the gas-phase dissociation ZrCl2(OEt) → ZrCl2 + OEt
functional: CCSD(T)//ωB97X-D3(BJ)
remark: not checked against measurements; a structure keeps a stray imaginary mode
bond dissociation energy at 0 K: 5.43 eV